Formula	Symmetry	Theory	Remark	Mixing energy relative to Nb2Te and Nb2S in the P4/nmm structure [meV/atom]
Nb4TeS	Imma	HSE12s	doubtful: it includes the strain energy of another functional's geometry	-11.28